| formula | space group | theory | result |
|---|---|---|---|
| AuRhSr$_2$Ba$_6$ | Fm-3m, cubic | DFT (r2SCAN) | L* 76; CIELAB a* 3; CIE b* 3; CIELAB chroma C* 5 |
| Pt$_6$RhMo | C2/m, monoclinic | DFT (r2SCAN) | formation energy -0.20 eV atom⁻¹ |
| SiAsTe3 | R-3 | r²SCAN+rVV10 | tellurium electric field gradient (V$_{zz}$) 27.4 ×10²¹ V/m²; EFG asymmetry (Te) 0.25 |
| Ca2Rh4GaGe3 | P-4m2 | DFT (r2SCAN) | hyperbolic spectral bandwidth Δ(ħω) 0.00 eV; ⟨ε$_2$^inter⟩ (800–2500 nm) 43 |